Computed values

| formula | space group | case | theory | theoretical Eg [eV] | measured |
|---|---|---|---|---|---|
| ordered Ga0.6Al0.4P0.8Sb0.2(010) surface | Imm2, No. 44 | t_film = 7.9 Å | HSE06 | 1.20 | - |
| RbCdInBr6 | P312, No. 149 | - | HSE06 | 3.89 | - |
| Mg4PdAu2 | - | (0001)-cut slab, ~15 Å thick, indexed on the ordered crystal's axes, outermost Mg replaced by Ag | rMS-RPBEl | 0.00 | - |
| WO3 | P4/nmm | - | GW (G0W0@PBE) | 1.15 | WO3 (phase not stated): band gap = 2.8 eV (orthorhombic) |
| TlCdInBr6 | P312, No. 149 | - | HISS | 3.83 | - |
| YMn2B2(100) surface | I4/mmm, No. 139 | t_film = 3.4 Å | PBEsol+DMFT | 0.00 | - |
| SrCd6Zn4 | P-6m2, No. 187 | - | optB86b-vdW | 0.00 | - |
| Fe2Co3Ni2 | - | (100)-cut slab, ~8 Å thick, indexed on the ordered crystal's axes, outermost Fe replaced by Mn | PBEsol+DMFT | 0.00 | - |
| CaAg3Ga3 | P2_1/m, No. 11 | - | HSE06 | 0.00 | - |
| In2Ga3P4As | Imm2 | (100) surface, 8.0 Å film | HSE06 | 1.73 | - |
| YAuO2(11-20) surface | R-3m, No. 166 | t_film = 12.4 Å | HSE06 | 3.53 | - |
| ordered In0.75Ga0.25P0.25Sb0.75(010) surface | Cm, No. 8 | t_film = 4.4 Å | r2SCAN | 1.50 | - |
| NbW2Mo(110) surface | Fm-3m, No. 225 | t_film = 9.0 Å | r²SCAN+SOC | 0.00 | - |
| orthorhombic Bi2SiO5 | Cmc2_1, No. 36 | - | SOGGA | 2.75 | - |
| LiNbIrAl(110) surface | F-43m, No. 216 | t_film = 8.6 Å | vdW-DF-C09 | 0.00 | - |
| Sn2NiF6(10-10) surface | P-3, No. 147 | t_film = 15.2 Å | HSE03 | 4.14 | - |
| Cs2RuO2Cl4(100) surface | I4/mmm, No. 139 | t_film = 7.2 Å | HISS+SOC | 3.96 | - |
| Zn2Ge2P3As | C2 | - | HSE12 | 2.01 | - |
| ReCr2O6 | P42/mnm | (001) surface, 9.0 Å film | HISS | 1.43 | - |
| Na3CrSiCO7 | P21/m | - | HSE06 | 4.26 | - |
| Rh5Al | - | (101)-cut slab, ~11 Å slab cut parallel to {331} of the cubic parent structure, with Ir occupying the outermost Rh sites | HSEsol | 0.00 | - |
| Zr5RuCo4 | P4/mmm | (101) surface, 9.3 Å film | HSE06 | 0.00 | - |
| BaZn2O3 | Immm, No. 71 | - | PBEsol | 1.51 | - |
| Sr3FeSn2O9 | P-3m1, No. 164 | - | LDA+U | 0.00 | - |
| Ti4AuInC2(11-20) surface | P-6m2, No. 187 | t_film = 6.1 Å | HSE06 | 0.00 | - |
| FeCo4Ni8(001) surface | C2/m, No. 12 | t_film = 10.1 Å | HSE06 | 0.00 | - |
| Pt2Ag | - | (11-20)-cut slab, ~12 Å slab cut parallel to {110} of the cubic parent structure, with Au occupying the outermost Ag sites | HSE06 | 0.00 | - |
| TiSn2Pt2Se10 | C2/m, No. 12 | nanosheet, 2L | r²SCAN+D3(BJ) | 0.39 | - |
| La2LuNbO7 | Ama2, No. 40 | - | HSE06 | 4.59 | - |
| La6SbTe3S2 | C2/m | - | r2SCAN | 0.00 | - |
| Ba5Ag(110) surface | P4/mmm, No. 123 | t_film = 8.8 Å | HISS | 0.00 | - |
| LaRhAsF | P4/nmm | (101) surface, 10.9 Å film | HSE12s | 0.00 | - |